Simulation summary

Sr6IrZn2 [#14] / r2SCAN / net spin moment (with spin-orbit coupling): 0.15 μB per formula unit